First-principles data

- double perovskite Sr2CuWO6: optB88-vdW density of states within about 0.2 eV of the Fermi energy 0.300 states/eV per atom
- Ga2B2N3As [No. 156]: rev-vdW-DF2 calculated electronic band gap 0.00 eV
- BaZnGe2O6 [R-3]: mTASK electron effective mass 0.43 mₑ
- La4Zn4SiGe3 [C2]: DFT-r2SCAN compression modulus 75 GPa
- nickel silver manganese oxide NiAg2Mn2O6 [No. 146], 2 GPa: DFT-PBEsol largest local spin magnetic moment μ_spin 2.667 Bohr magnetons
- Mg2MnSe3 [Imm2], spins up-up-down: DFT-r2SCAN total magnetic moment per atom 0.28 Bohr magnetons per atom
- NaVS2 [R3m], +2% uniaxial strain along [11-20], other dimensions held: DFT-PBEsol (remark: not the ground state) total magnetic moment per atom 0.50 Bohr magnetons per atom
- intermetallic NbAl3 [No. 221]: rSCAN (remark: doubtful: it includes the strain energy of another functional's geometry) ΔE_f -0.32 eV per atom; vs experiment: NbAl3 (I4/mmm): formation enthalpy -28.4 kcal/mol (298 K)